DFT results

TaNbAsP (space group Pmm2), +1.5% (001) biaxial strain, out-of-plane dimension fixed
functional: DFT (PBE)
energy relative to the unstrained cell: 10.06 meV/atom
mean in-plane stress, positive in tension: 6.418 GPa

ZrSiO4 (space group F-43m), -1.5% (110) biaxial strain, out-of-plane dimension fixed
functional: SevenNet-0 (machine-learned potential)
energy relative to the unstrained cell: 7.871 meV/atom
mean in-plane stress, positive in tension: -3.586 GPa

WTiCN (space group P-3m1), (0001) plane strained biaxially by +1.5%
functional: WC
remark: doubtful: it includes the strain energy of another functional's geometry
energy relative to the unstrained cell: 3.728 meV/atom

chalcopyrite CuGaSe2 (space group I-42d), (001) plane strained biaxially by +2%
functional: MACE-MPA-0 (machine-learned potential)
energy relative to the unstrained cell: 3.734 meV/atom
mean in-plane stress, positive in tension: 1.289 GPa

Ni2Cu5 (space group C2/m), (001) plane strained biaxially by -2%
functional: PET-OMat-S (machine-learned potential)
energy relative to the unstrained cell: 6.716 meV/atom
mean in-plane stress, positive in tension: -4.921 GPa

Te (space group Pm-3m), (001) plane strained biaxially by +2%
functional: PET-MAD-S 1.6 (machine-learned potential)
energy relative to the unstrained cell: 7.596 meV/atom
mean in-plane stress, positive in tension: 1.788 GPa

InAlO3 (space group P63/mmc), (0001) plane strained biaxially by +1.5%
functional: PET-OMAD-S (machine-learned potential)
energy relative to the unstrained cell: 4.929 meV/atom
mean in-plane stress, positive in tension: 4.649 GPa

monoclinic Ga2S3 (space group Cc), +4.5% shear deformation between [100] and [010]
functional: DFT (PBE)
energy relative to the unstrained cell: 2.838 meV/atom
shear stress: 0.877 GPa